{"compound": "w-AlN", "system": "Ge–Ge complex (GeAl–GeAl), charge +1, spin 1/2, about Cs symmetry, nucleus: N with 3 Al at 1.87 to 1.91 Å and 1 Ge at 1.96 Å, 1.96 Å from the atom with the most spin", "method": "DD-PBE0 on HSE06 geometries", "remark": "this charge is never the stable one", "¹⁴N isotropic hyperfine coupling constant [MHz]": 62.9, "dipolar hyperfine coupling T of ¹⁴N (A∥ = A_iso + 2T) [MHz]": 5.99, "¹⁴N quadrupole coupling constant e²qQ/h [MHz]": 1.50, "Voronoi spin population of the atom [electrons]": 0.132}
{"compound": "one niobium atom incorporated on the aluminum sublattice of CoAl at 4.1 Å below the Al/Co-terminated (110) face", "method": "BEEF-vdW on rescaled rev-vdW-DF2 geometries", "remark": "the same calculation in rev-vdW-DF2 missed its lab check on pure metals", "reaction energy ΔE for host + Nb(s) → Nb-substituted host + Al(s) [eV]": 0.99}
{"compound": "[Pd(C2H7NO)2]²⁺(aq)", "system": "square planar, singlet, ligand bound by 2 alcohol OH and 2 amine N, protonated at coordinated alcohol O ×2; ligand, in any protonation state: ethanolamine", "method": "ωB97M-V/SMD//B3LYP-D4 with no outer waters", "energy of the highest occupied molecular orbital [eV]": -10.340, "LUMO energy level (E_LUMO, potentially a diffuse state) [eV]": -0.263, "implicit solvation energy [kJ/mol]": -824.6, "dipole moment about the center of mass [D]": 4.57}
{"compound": "dissociation of adsorbed SiHF3 into SiHF2* and F* on Si-terminated Mo5Si3(110)", "method": "rev-vdW-DF2", "remark": "not checked against measurements", "ΔE_rxn (species adsorbed separately) [eV]": -0.82}
{"compound": "Ni(CH2CHCH2)2(a) → Ni(CH2CHCH2)(CH2CCH2)(a) + H(a) on Si-terminated NiSi2(111) predosed to a coverage of 7.8 Cl atoms/nm²", "system": "cell cross-section 1.15 nm^2", "method": "r²SCAN+rVV10//rev-vdW-DF2", "remark": "the same calculation in rev-vdW-DF2 missed its lab check on clean surfaces' barriers; the surface itself rearranges; the layer rearranges into a higher form than its reference, and a lower one may exist; it binds differently on the clean surface", "transition-state energy relative to that on the clean surface, both referenced to the gas phase [eV]": 3.59}
{"compound": "(CH3)3CNH2* → CH3C(CH2)(CH3)NH2* + H* on Ir(111) already carrying 7.8 × 10¹⁴ NH/cm²", "system": "cell cross-section 1.03 nm^2", "method": "optB88-vdW//rev-vdW-DF2", "remark": "the same calculation in rev-vdW-DF2 missed its lab check on clean surfaces' barriers; the layer has a lower arrangement that the search missed; the barrier may be too high, as the path starts above the reactants' lowest state; the layer rearranges into a higher form than its reference, and a lower one may exist", "activation energy (E_a) relative to the adsorbed reactant state [eV]": 1.75, "saddle-point energy with respect to the gaseous reactant [eV]": 1.00}
{"compound": "TiSi2", "space_group": "Cmcm", "system": "interstitial Re", "method": "RPBE on r²SCAN geometries", "remark": "not checked against measurements", "heat of solution of Re from bulk rhenium [eV]": 2.44}
{"compound": "amorphous Ga-Zn oxide (Ga:Zn = 5:1)", "system": "O atom (bonded to 2 Ga and 1 Zn at 1.84 to 1.98 Å), defect-free, quenched sample 7", "method": "r²SCAN", "remark": "such values missed their lab check; a learned potential made the glass", "¹⁷O C_Q [MHz]": 5.49, "EFG asymmetry parameter η": 0.52}
{"compound": "Te-substituted InGaZnO4 (R3m, 11.1% of the In sublattice, 1.4×10²¹ cm⁻³)", "system": "crystalline, Ga and Zn in distinct layers, ordered neutral dopants, lattice constants fixed at pristine r2SCAN values, dopant site symmetry m, SOC neglected", "method": "r²SCAN", "remark": "not checked against measurements; another form is close in energy, and other methods may prefer it", "E_V(doped) − E_V(undoped) with the host cores aligned [eV]": 0.032, "spectral weight retained by the valence band edge [%]": 99, "Te share of the VB edge [%]": 0.0, "ΔE_C on doping (host-core aligned) [eV]": 0.349, "CBM spectral weight [%]": 68, "Te character of the CBM [%]": 8.9}
{"compound": "the reaction Hf(NH2)(Cp)* + H* → Hf(NH2)* + CpH* on Hf/N-terminated HfN(100)", "method": "r²SCAN+rVV10//rev-vdW-DF2", "remark": "this method puts whole depositions too far uphill", "ΔE_rxn (species adsorbed separately) [eV]": 1.87}
{"compound": "Ru at the fcc Cu Σ13(431)[-111] STGB", "system": "sitting substitutionally on Cu positions, solute excess counted as 3.07 solute atoms per nm²", "method": "r²SCAN", "d_min(Ru-Cu) [Å]": 2.53, "Bader charge on the ruthenium solute [e]": -0.14, "GB expansion along the plane normal, referenced to the clean GB [Å]": -0.02}
{"compound": "amorphous In-Zn oxide (In:Zn = 1:1)", "system": "O atom (bonded to 2 In and 2 Zn; 3.89 Å from the defect) at interstitial H (charge -1; as a hydroxyl; nearest metals Zn at 2.5 Å, Zn at 2.6 Å, Zn at 2.7 Å, In at 2.9 Å and Zn at 3.2 Å)", "method": "r²SCAN", "remark": "not checked against measurements; a learned potential made the glass; it may ionize in a larger cell; metals trap two of the electrons, and in HSE06 such forms are almost never as stable as charge +1; without the cell's charged background, about 0.2 eV higher per unit of positive charge; with the core hole its sign may differ", "O 1s binding energy shift in the initial-state approximation, relative to the O mean in the pristine film [eV]": 0.15, "defect-induced initial-state shift in the O 1s binding energy of the same atom [eV]": 0.09}
{"compound": "cleavage of the Sn–O bond by H2O2 (O–O bond retained) in water for the Sn(OH)3-OSn(OH)3 cluster model of SnO2", "system": "3 added explicit waters, c(etchant) = 1 mol/L, via initial addition of the new group to the metal", "method": "PBE0-D3(BJ)/SMD//B3LYP-D4", "remark": "this method missed its lab check; includes the metal's uptake of water; the metal may hold too few waters; forms with a further bridge, which can be much lower, were left out", "Gibbs free energy of TS3 (Sn-O bond cleavage) relative to the separated reactants at 25 °C [kJ/mol]": -26.0, "relative free energy of the product complex (PC) at 25 °C, with the sum of the isolated reactants set to zero [kJ/mol]": -39.0}
{"compound": "HfZrO4", "space_group": "Pc", "system": "Mn on Hf's site, polar orthorhombic phase, Hf and Zr in alternate (001) planes, charge +1, spin 2, about C1 symmetry, nucleus: Mn with 6 O at 1.87 to 1.99 Å, part of the defect and with the most spin", "method": "DD-PBE0 on HSE06 geometries", "remark": "not checked against measurements; a state with opposed spins is lower; the ground state is unsure", "C_Q(⁵⁵Mn) [MHz]": -10.0}
{"compound": "amorphous InZnO_x (In/Zn = 1/2)", "system": "Zn atom (bonded to 5 O; 3.63 Å from the defect) at interstitial H (charge +1; as a hydroxyl; nearest metals Zn at 2.5 Å, In at 2.6 Å, Zn at 2.6 Å, Zn at 2.6 Å and In at 3.0 Å)", "method": "r²SCAN", "remark": "such values missed their lab check; a learned potential made the glass; includes a lasting rearrangement of the glass; the sign means little, as η is near 1", "QCC C_Q for Zn-67 [MHz]": -12.3, "EFG asymmetry parameter η": 0.98}
{"compound": "cubic Sc-Al compound ScAl", "space_group": "Pm-3m, no. 221", "system": "Ge diffusion via vacancies, Al-site substitutional–vacancy pair, vacancy also on the Al site", "method": "PBEsol on r²SCAN geometries", "remark": "not checked against measurements", "solute–vacancy binding energy (positive = attractive) [eV]": 0.30}